- monoclinic Sr₇Si₂₁N₃₂ (Pm): r²SCAN E-modulus 254 GPa
- orthorhombic BaSrGeSi₃ (Pnma): r²SCAN E-modulus 58 GPa
- monoclinic Ti₄Pd₂₀AgAu₁₁In₄ (P2/m): r²SCAN E-modulus 124 GPa
- monoclinic Ca₃LaH₉ (Cm): r²SCAN E-modulus 84 GPa
- triclinic K₈Sr₈PbSn₇HCl₃₈F (P1): r²SCAN E-modulus 31 GPa
- rhombohedral KY₂Th₆Al₁₄Te₂ (R3̄m): r²SCAN E-modulus 113 GPa
- monoclinic Sc₅Zr₇Ni₈Cu₄Sn₁₂ (Cm): r²SCAN E-modulus 169 GPa
- triclinic EuGe₁₅SiTe₃₁ (P1): r2SCAN+rVV10 E-modulus 25 GPa
- triclinic Si₃₉BC₃₉As (P1): r²SCAN E-modulus 459 GPa
- trigonal Ti₂Nb₄Cd₄Al₂C₃ (P3̄m1): r2SCAN+rVV10 E-modulus 201 GPa
- Mg2FeTi3N6 (C2/m): r²SCAN E-modulus 397 GPa
- Cs2Cu3Au3S4 (P-3m1): r2SCAN+rVV10 E-modulus 23 GPa
- Ga3CrO6 (P21/m): r2SCAN+U E-modulus 214 GPa
- monoclinic Tc₆CoIr₃ (P2₁/m): r²SCAN E-modulus 481 GPa
- AlB2-type LuB₂ (P6/mmm): r²SCAN E-modulus 415 GPa
- tetragonal Mn₉Al (P4/nmm): r²SCAN E-modulus 129 GPa
- triclinic KV₁₅F₄₈ (P1̄): r2SCAN+U E-modulus 70 GPa
- monoclinic Li₂FeAlO₄ (Pc): r2SCAN+U E-modulus 126 GPa
- monoclinic Co₃SbTe₃Se₂ (P2₁): r²SCAN E-modulus 138 GPa
- monoclinic Ca₄Ga₇AlO₁₆ (Pm): r²SCAN E-modulus 268 GPa
- Co3Ni2Ga4Ge2 (Immm): r²SCAN E-modulus 168 GPa
- NaLiCa2Mn2V4(PO4)6 (P1): r2SCAN+U E-modulus 122 GPa
- orthorhombic Mg₂CoNiIr₂ (Ama2): r²SCAN E-modulus 178 GPa
- rhombohedral Sc₃Ti₄WN₈ (R3̄m): r²SCAN E-modulus 449 GPa
- monoclinic Cs₂Ba₄Ag₂Au₂₁ (C2/m): r2SCAN+rVV10 E-modulus 42 GPa
- Ac4Al3CrO12 (P4/mmm): r²SCAN E-modulus 324 GPa
- La8LuSc7SbAsSe12S8Br2 (P1): r²SCAN E-modulus 87 GPa
- triclinic Li₁₅CuNi₄(PO₄)₈ (P1): r2SCAN+U E-modulus 80 GPa
- Co8Ge3As5 (Pm): r²SCAN E-modulus 259 GPa
- AgSc15O16(SeO3)8 (P1): r²SCAN E-modulus 128 GPa
- Zn6Ni23FeO30 (Cm): r2SCAN+U E-modulus 253 GPa
- Ca4La6IrPd39Al10 (Pmm2): r²SCAN E-modulus 134 GPa